Calculations on CH3C-covered Ni/Si-terminated NiSi(111) (1.16 nm² of surface per periodic cell) with rev-vdW-DF2 (remark: not checked against measurements) yield an adsorbate formation energy averaged over the layer, 0.9 nm⁻², with chemical potentials set by CH4(g) and H2(g) of 1.54 eV, an adsorbate formation energy averaged over the layer, 3.5 nm⁻², with chemical potentials set by CH4(g) and H2(g) of 1.68 eV and an adsorbate formation energy averaged over the layer, 5.2 nm⁻², with chemical potentials set by CH4(g) and H2(g) of 1.71 eV.
Calculations on the gas-phase protolysis WO2Cl2 + HCOOH → WO2(HCOO)Cl + HCl with ωB97M-V//ωB97X-D3(BJ) yield a κ_Eck at 100 °C for the highest-lying TS of 1, a κ_Eck at 200 °C for the highest-lying TS of 1, a κ_Eck at 300 °C for the highest-lying TS of 1 and a κ_Eck at 400 °C for the highest-lying TS of 1.
With DFT (r2SCAN), we obtain for an additional ruthenium atom in the amorphous MgSiO3 matrix (net charge +1, mean of the cells) (remark: a learned potential made the glass) a Bader atomic charge of Ru at the migration starting point of 0.69 e, a M_tot at the migration IS of 3 Bohr magnetons, a distance from Ru to its nearest atom at the start of migration of 2.10 Å and a host strain energy at the start of the migration path of 0.75 eV.
With ωB97M-V//ωB97X-D3(BJ), we obtain for dissociative electron attachment to gas-phase AsCl3 yielding Cl⁻ and AsCl2 (remark: not checked against measurements) a 0 K thermochemical threshold energy of -0.44 eV.
Calculations on a surface O atom (bonded to H and 2 Zn; accepting an H bond from O; 0.1 Å above the adsorbate-free surface's top heavy atom) beside the adsorbed product of the step O-H* + Zr(NMe2)4 → O-Zr(NMe2)3* + HNMe2 on hydroxylated wurtzite ZnO(0001), with 5.6 bridging OH per nm² (coverage 0.92 per nm²) with r2SCAN ΔSCF on r2SCAN+rVV10 geometries (remark: its lab check passed, but had no case like this; the slab has an unscreened polarization field; the product may have lower forms) yield an O 1s core-level shift from the substrate line (final-state part only) of 0.97 eV.
With DD-RSH-CAM, we obtain for the zinc interstitial in hexagonal cadmium sulphide (remark: a lower state may be missing; a charge may not be stable; this method missed its lab check) a (2+/+) charge transition level above the VBM of 2.29 eV, a (2+/+) charge transition level below the CBM of 0.52 eV, a (+/0) charge transition level above the VBM of 2.51 eV and a (+/0) charge transition level below the CBM of 0.30 eV.
Calculations on hafnium-site lanthanum in monoclinic HZO (HfZrO4) (Pc) (polar orthorhombic phase, Hf and Zr in alternate (001) planes, charge 0, spin 1/2, about C1 symmetry, nucleus: Hf with 7 O at 2.02 to 2.23 Å, 2.2 Å from the atom with the most spin) with hybrid DFT (HSE06) (remark: a lower, rearranged state exists; the defect's images may have set the spin's place; the isotropic part lacks core polarization) yield a smallest-magnitude principal value of the ¹⁷⁷Hf hyperfine tensor of -21.6 MHz, a principal component of A(¹⁷⁷Hf) with the second-largest magnitude of -22.8 MHz and a largest-magnitude principal value of the ¹⁷⁷Hf hyperfine tensor of -24.6 MHz.
With LAK on r2SCAN geometries, we obtain for interstitial H (charge 0; as H on metal; nearest metals Zn at 1.7 Å, Zn at 1.7 Å, Ga at 2.5 Å, Zn at 2.9 Å and In at 3.4 Å) in amorphous In-Ga-Zn oxide (In:Ga:Zn = 1:3:6) (remark: not checked against measurements; a learned potential made the glass; the structure isn't a minimum in HSE06; this form is never the stable one in HSE06) a standard deviation σ of the entire In, Ga and H hyperfine pattern in ESR of 13.1 mT, a root-mean-square width of the entire electron spin resonance spectrum arising from indium, gallium and hydrogen hyperfine interactions (neglecting the nucleus that broadens it most) of 2.7 mT and a spin-density participation ratio normalised to a cell of about 150 atoms of 0.062.
With r2SCAN with semicore states, we obtain for a Zn atom (bonded to 4 O at 1.89 to 2.01 Å) in amorphous In-Ga-Zn oxide (In:Ga:Zn = 1:1:4) (defect-free, quenched sample 1) (remark: such values missed their lab check; a learned potential made the glass) an electric quadrupole interaction constant C_Q(⁶⁷Zn) of 13.5 MHz.
With r2SCAN+rVV10, we obtain for interstitial hydrogen within the layer of free-standing single-layer 1T-ZrS2 (remark: a shallow level, mostly set by the cell's size; depends on the cell's size; the same atoms are lower as another defect; one charge is never the lowest in HSE06 (negative U); such values missed their lab check) a (+/0) charge transition level above the VBM of 1.31 eV, a (+/0) charge transition level below the CBM of 0.23 eV and an ε(+1/0) vs. vacuum of -5.49 eV.
With hybrid DFT (HSE06), we obtain for interstitial H near the interface of amorphous Al2O3 on amorphous In3GaZn2O8 (2.5 Å into the amorphous In3GaZn2O8 from interface 1, bonded to 1 O at charge +1, bonded to 1 O at charge -1) (remark: one site in one model; shallow levels aren't counted) a thermodynamically stable charge state for all Fermi levels in the gap of amorphous In3GaZn2O8 of 1 e.
With harmonic transition-state theory on rev-vdW-DF2, we obtain for Zn(C2H5)2(a) → Zn(C2H5)(a) + C2H5(a) on chlorine-precovered rhodium (111) at 6.0 Cl nm⁻² (1.01 nm² of surface per periodic cell) (remark: this method missed its lab check on clean surfaces' barriers; any barrier to entering the layer is left out; may be too fast, as any rise to the separated fragments isn't counted) a log10 of the reactive sticking probability at 300 °C, assuming no blocking by the layer of 0.0.